crystal  space group  theory  lowest zone-center optical phonon frequency (negative if imaginary) [1/cm]
InGa2Sb3  P3m1  PET-MAD-S 1.6+D3(BJ) (machine-learned potential)  24.92